Simulation summary

When BuOH adsorbed on bare θ-TaN(0001), ending in Ta (not dissociated, surface concentration 1.12E14 cm-2) is calculated with rev-vdW-DF2 (remark: the surface is metastable, as it has a lower form; at best metastable, as a reacted form is lower in r2SCAN+rVV10), the shortest adsorbate–surface O–Ta distance is 2.20 Å.